Calculated properties

As–Hf pair (neutral atoms, isolated), lowest electronic state found, head-on collision, vs. center-of-mass energy
functional: scalar-relativistic r2SCAN
remark: not checked against measurements
r_min at 300 eV: 0.894 Å
r_min at 1000 eV: 0.666 Å
r_min at 3000 eV: 0.4899 Å

the gas-phase dissociative electron attachment e⁻ + SnH3(NMe2) → SnH3 + NMe2⁻
functional: r2SCAN-D4//ωB97X-D3(BJ)
remark: not checked against measurements
thermodynamic threshold (T = 0 K): 1.86 eV

otherwise H-covered AlN(0001), reaction NH2* + H* → NH3(g) (recombinative desorption) at two neighbouring top atoms (Al-NH2 and Al-H), H on three top atoms in four, 1.00 nm² cell
functional: r2SCAN+rVV10
remark: the surface rearranged as it relaxed
μz(TS) − μz(initial surface) per cell with z pointing out of the surface: 0.05 e Å
change in slab dipole per cell along the outward normal from before to after the step, once any volatile product has left: -0.24 e Å

dissociative electron ionisation of an isolated PtCl4 molecule into PtCl3⁺, atomic chlorine and 2 outgoing electrons
functional: CCSD(T)//ωB97X-D3(BJ)
remark: not checked against measurements
thermodynamic threshold (T = 0 K): 11.56 eV

La,Ce-codoped m-HfO2 (P21/c), 12.5% La and 6.25% Ce per cation site, compensating V_O on 3.12% of O sites, fully relaxed, single Hf26La4Ce2O62 SQS
functional: r2SCAN+rVV10
effective coordination number of oxygen: 3.2
average bond length lav of O: 2.146 Å

bare a-InGaZnO4, intact adsorbed SiMe3(NHSiMe3), surface coverage 0.86 nm⁻²
functional: r2SCAN on r2SCAN+rVV10 geometries
remark: one small patch, and a learned potential made the glass; a bond of the surface opens
ΔE_vac relative to the adsorbate-free surface: -1.09 eV

ZrCp(NMe2)3 adsorbed on bare Mo(110), coverage 0.89 per nm², intact
functional: rev-vdW-DF2
remark: the same calculation in r2SCAN+rVV10 missed its lab check
binding energy to the surface (negative if bound): -3.18 eV

gaseous Mo(NtBu)2Br2, name: dibromobis(tert-butylimido)molybdenum
functional: B2GP-PLYP-D3(BJ)//ωB97X-D3(BJ)
remark: not checked against measurements
vertical first electron affinity: 0.73 eV
electron affinity E(optimized neutral) − E(optimized anion): 1.40 eV
anion vertical detachment energy: 1.79 eV

CoSi [P213], (301) surface, outer planes as cut: Co/Co/Co/Co at depths of 0.0/0.2/0.3/0.5 Å
functional: optB88-vdW//rev-vdW-DF2
remark: not checked against measurements
work function φ: 4.65 eV
measured: CoSi (P213): work function 4.87 eV (polycrystal)

amorphous In-Ga-Zn-O (In:Ga:Zn = 1:3:2), Ga atom (neighbours O at 1.85, 1.88 and 1.89 Å; H at 1.58 Å; nearest metal Zn at 2.91 Å; 1.58 Å from the defect) at interstitial H (charge -1; as H on metal; nearest metals Ga at 1.6 Å, Ga at 2.5 Å, Zn at 2.8 Å, Zn at 2.9 Å and Zn at 3.4 Å)
functional: r²SCAN
remark: such values missed their lab check; a learned potential made the glass; usually not the lowest form at this charge; includes a lasting rearrangement of the glass
⁷¹Ga quadrupolar coupling constant C_Q: -16.5 MHz
EFG tensor asymmetry: 0.88

the gas-phase reaction NH3 + SiCl(OSiH3)3 → HCl + Si(NH2)(OSiH3)3, second reactant: a molecular model of a chloride; surface modeled: silica
functional: ωB97X-D3(BJ)
S(products) − S(reactants) at 298 K and 1 bar: -9.9 J/(mol K)
zero-point energy correction to the reaction enthalpy: -7.6 kJ mol⁻¹

gas-phase reaction CrI → Cr + I
functional: a collision-limit estimate on r2SCAN-D4//PBE0-D3(BJ)
remark: not checked against measurements
log10 of the upper-bound first-order rate constant (s⁻¹) in the high-pressure limit at 200 °C: -13.2
log10 of the upper-bound first-order rate constant (s⁻¹) in the high-pressure limit at 300 °C: -8.4
log10 of the upper-bound first-order rate constant (s⁻¹) in the high-pressure limit at 400 °C: -5.1

supported Au_4 cluster on bare GaN(10-10), before reaction with the surface
functional: rev-vdW-DF2
remark: the same calculation in r2SCAN+rVV10 missed its lab check; a larger cell may hold a lower, longer shape
energy of the heaped or upright form less the flat-lying form: -0.08 eV

a Zn vacancy with added 2 H near the interface of amorphous HfO2 on amorphous InGaZn4O7, 2.2 Å into the amorphous InGaZn4O7 from interface 1
functional: HSE06
remark: one site in one model; the passivant doesn't stay bonded at the defect; the defect moves or rebonds away from this site
integrated spin density in charge state +2: 0.00 μ_B

Te_S point defect in suspended monolayer 1T-PtS2
functional: rev-vdW-DF2
remark: such values missed their lab check
charge-state transition level (1+/0) referenced to the VBM: -0.32 eV
charge-state transition level (1+/0) under the CBM: 2.08 eV
(+1/0) charge transition level relative to the vacuum level: -6.88 eV

gas-phase dissociative ionization e⁻ + Ir(OMe)2 → Ir(OMe) + OCH3⁺ (rearranged) + 2 e⁻
functional: ωB97M-V//ωB97X-D3(BJ)
remark: not checked against measurements; a ground state's spin is unsure
thermodynamic threshold (T = 0 K): 10.63 eV

cyclic adsorbate CH2CHCHCHCHCH on the Si termination of hexagonal MoSi2(10-11)
functional: rev-vdW-DF2
minimum adsorbate–surface C–Si distance: 1.96 Å
maximum C-C bond length within the adsorbate: 1.55 Å

bare (-111) surface of the monoclinic polymorph of HfO2, ordered monolayer of the carboxylic acid C7H6O2 (R-COOH → RCOO* + H*, R = phenyl, H* on a surface anion)
functional: r2SCAN+rVV10 on rev-vdW-DF2 geometries
remark: this kind of calculation missed its lab check
energetically most favourable coverage on a per-molecule basis, of 2.29 and 4.58: 2.29 molecules/nm²

H⁻ formation from gaseous RuHF2 by electron-induced ion-pair dissociation, leaving RuF2⁺
functional: ωB97M-V//ωB97X-D3(BJ)
remark: not checked against measurements
thermodynamic threshold (T = 0 K): 11.84 eV

polar orthorhombic Hf0.5Zr0.5O2 (space group Pca2_1) with 6.25% of the cations replaced by La and 3.12% of the anions replaced by F, fully relaxed, single Hf15Zr15La2O62F2 SQS
functional: LDA
remark: not checked against measurements
one third of the trace of the optical dielectric tensor: 5.23

amorphous In-Ga-Zn-O (In:Ga:Zn = 2:2:1), In atom (bonded to 5 O; 3.32 Å from the defect) at interstitial H (charge +1; as a hydroxyl; nearest metals Zn at 2.3 Å, In at 2.5 Å, Zn at 2.6 Å, In at 2.6 Å and In at 2.8 Å)
functional: HSE06 on r2SCAN geometries
remark: such values missed their lab check, which had only other elements; a learned potential made the glass
¹¹⁵In nuclear quadrupole coupling constant (C_Q): -182 MHz

pristine rutile TiO2(110), reaction Ti* + Htfac(g) → Ti(tfac)* + H* (on O) (tfac = trifluoroacetylacetonate) at a top Ti atom (originally bonded to 5 O), lateral cell area of 1.15 nm²
functional: HSE06-D3(BJ)//r2SCAN+rVV10
remark: not checked against measurements; sensitive to the slab's thickness
energy of reaction for ligand uptake: -2.19 eV

amorphous In-Ga-Zn-O (In:Ga:Zn = 10:1:1), In atom (bonded to 4 O and 1 H; to 5 O without the defect; 1.98 Å from the defect) at an O vacancy holding one H (charge -1; as H on metal; the missing O was bonded to 3 In; nearest metals In at 2.1 Å, In at 2.2 Å, In at 2.3 Å, In at 2.6 Å and In at 3.6 Å)
functional: HSE06 on r2SCAN geometries
remark: such values missed their lab check, which had only other elements; a learned potential made the glass; it may ionize in a larger cell; metals trap two of the electrons, and in HSE06 such forms are almost never as stable as charge +1
¹¹⁵In nuclear quadrupole coupling constant (C_Q): 253 MHz

bare Ge(100) surface with buckled (asymmetric) dimers ordered p(2×2), reaction MoO2Cl* → MoO2* + Cl* (further dissociation; following MoO2Cl2 → MoO2Cl* + Cl*; the grafted Mo is bonded to three Ge of the surface), 1.28 nm² slab cell
functional: r2SCAN+rVV10
TS distance between the Cl and Ge atoms that become bonded: 2.52 Å
d(Mo–Cl) at the TS (bond cleaved): 2.65 Å
lower-bound estimate of the transition structure's imaginary frequency: 54 cm^-1